rock-salt TiN (Fm-3m), +2% biaxial strain in the (110) plane; PBE; density of states within about 0.2 eV of the Fermi energy 0.445 states/eV per atom; average Fermi velocity 6.710 10⁵ m/s; strain energy 13.10 meV/atom; average in-plane stress (tensile positive) 10.58 GPa
ordered W0.5Mo0.5O3 (Cmm2), +1.5% uniaxial strain along [001]; r²SCAN; strain energy 0.728 meV/atom; stress along the uniaxial loading direction (positive for tension) 1.258 GPa
Nb2Zr2N3 (I4/mmm), +3.6% uniaxial strain along [110], other dimensions held; PET-OMat-S (machine-learned potential); strain energy 17.74 meV/atom; stress along the uniaxial loading direction (positive for tension) 11.66 GPa
Ca2PbCl6 (P-3m1); PBE; K0 38 GPa